* Cs2TlMnCl6(1 1 0) surface [Fm-3m], 14.9 Å slab: SevenNet-l3i5 (machine-learned potential) surface energy per unit area 0.1 J/m2
* Co2PtNi3Al6(1 0 0) surface [P2/m], 18.3 Å slab: PBEsol net magnetization 0.1 μ_B/atom